Calculated properties

formula, case, functional, remark, HfF restoring force (t = 113.55 fs) [eV/Å], HfF restoring force (t = 142.77 fs) [eV/Å], HfF restoring force (t = 171.8 fs) [eV/Å], HfF restoring force (t = 198.38 fs) [eV/Å], HfF restoring force (t = 234.59 fs) [eV/Å]
"initially bare monoclinic HfO2(-111), then modified (O replaced by 2 F: 5.3 per nm²)", "recoil ejection of HfF from the surface, kick along the outward normal to the group HfF as a whole, which has 3 Hf-O and 4 Hf-F bonds to the surface and whose Hf lies 1.86 Å below the highest atom, 1.31 nm² cell at 0 K, one trajectory after a recoil of 20.54 eV", r2SCAN molecular dynamics, "may be off, as the trajectory didn't conserve energy well", 0.19, 1.12, -3.01, 4.79, 3.34